DFT results

Within SevenNet-0 (machine-learned potential), a Sc3Zr(0001) slab (P63/mmc, No. 194) (5.1 Å thick film) is found to have a γ_surf of 1.03 J/m2.

Within rMS-RPBEl, a PtAg(010) slab (Pmmn, No. 59) (11.8 Å thick film) (remark: doubtful: it includes the strain energy of another functional's geometry) is found to have a γ_surf of 1.01 J/m2.

a LaYPd2In4(010) slab (Amm2, No. 38) (9.1 Å thick film) was studied in DFT-HSE06 (remark: doubtful: it includes the strain energy of another functional's geometry), where its γ_surf equals 1.08 J/m2.

The (010) surface of TiRu3Al2 (Cmmm) (12.7 Å film) was studied in DFT (LDA) (remark: doubtful: it includes the strain energy of another functional's geometry), where its γ_surf equals 2.54 J/m2.

Within DFT-PBEsol, a TiNbGe2Si2(100) slab (C2, No. 5) (4.3 Å thick film) is found to have a γ_surf of 1.68 J/m2.

a SrYPt2P2(11-20) slab (P-3m1, No. 164) (8.2 Å thick film) was studied in DFT (LDA) (remark: doubtful: it includes the strain energy of another functional's geometry), where its γ_surf equals 1.55 J/m2.

The (110) surface of LaAgCu (C2/m) (7.7 Å film) was studied in DFT-HSE06 (remark: doubtful: it includes the strain energy of another functional's geometry), where its γ_surf equals 1.13 J/m2.

Within DFT-r2SCAN, the (311) face of cuprite (dicopper oxide) (7.6 Å thick film) is found to have a γ_surf of 1.30 J/m2.